HSEsol predicts that the (010) facet of Cs$_{2}$BeO$_{2}$ (C2/m, monoclinic) (11.7-Å-thick slab) has an E$_{vac}$ − E$_{CBM}$ of 0.80 eV.

r²SCAN+D3(BJ) predicts that SnPtO$_{4}$ (C2/m, monoclinic) has an enthalpy of formation of -1.15 eV per atom.

HSE predicts that a neutral La-on-Pt antisite (4-fold site) in La$_{2}$IrPt$_{3}$Si$_{4}$ (P$\bar{4}$m2, tetragonal) (cell size N$_{atoms}$ = 40) has a N(E) within ~0.4 eV of E$_{F}$ of 0.326 states/eV per atom.

PBEsol+DMFT gives Mn2Hf3S8 (C2/m) a largest lasting magnetic moment of any d shell in the paramagnetic regime of 4.761 Bohr magnetons and a largest instantaneous d-shell magnetic moment of 4.786 Bohr magnetons.